Compound & Symmetry & System & Theory & Result \\
\hline
Ca2 Hg1 S4 Zn1 & I$\bar{4}$2m, tetragonal & - & r²SCAN+rVV10 & calculated Kane energy E$_P$ of the lowest direct interband transition 5.55 eV \\
Bi(TeO3)I & P21/c & - & r²SCAN+rVV10 & calculated Kane energy E$_P$ of the lowest direct interband transition 0.03 eV; calculated absorption onset offset E$_{onset}$ − E$_g$ 0.29 eV \\
Mg2 Na3 S6 Sb1 & C2/m, monoclinic & gap: HSE06, wavelength: 225, thickness: 500 & r2SCAN & calculated Kane energy E$_P$ of the lowest direct interband transition 0.00 eV \\
Ag2 Be1 Si1 Te4 & I$\bar{4}$, tetragonal & gap: HSE06, wavelength: 589, thickness: 500 & r2SCAN & calculated Kane energy E$_P$ of the lowest direct interband transition 2.61 eV \\
SrSn3O2F10 & C2/m & - & r2SCAN & calculated Kane energy E$_P$ of the lowest direct interband transition 0.00 eV \\
TiV2O4 & Fd-3m & - & r²SCAN+U & calculated Kane energy E$_P$ of the lowest direct interband transition 0.01 eV; calculated absorption onset offset E$_{onset}$ − E$_g$ 0.12 eV; optical birefringence at 589 nm 0.686; 589 nm refractive index 3.42 \\
Ag2 Se1 Sn1 Te2 & Cmc2$_1$, orthorhombic & gap: G0W0, wavelength: 248, thickness: 500 & r2SCAN & calculated Kane energy E$_P$ of the lowest direct interband transition 1.19 eV \\
In5 Se7 Tl1 & P2$_1$/m, monoclinic & - & r2SCAN & calculated Kane energy E$_P$ of the lowest direct interband transition 0.00 eV \\